DFT results

At the r2SCAN+U level, CaLaCoNbO6 in No. 7 shows a theoretical minimum direct band gap of 3.12 eV.
According to r2SCAN+U+rVV10, CrOF in No. 59 has a volume per atom of 11 A^3/atom.
According to r2SCAN+rVV10, the (10-14) facet of ZnAlBiTe in No. 160 has a surface formation energy of 0.6 J/m².
At the PBEsol level, the (310) surface of Bi2TiO5 in Cmc21 shows a VBM depth below vacuum of 6.7 eV.